Calculated properties

We ran r2SCAN + dilute-defect thermodynamics on Pd2Si (#189) (0.2 at.% excess Pd) (remark: this method missed its lab check on diffusion in compounds; may not be converged with the cell's size; the crystal distorts easily, so it may depend on the cell) and found that its apparent c-axis diffusion activation energy at 300 °C, Pd antisite–vacancy complex mechanism, formation plus migration is 0.72 eV.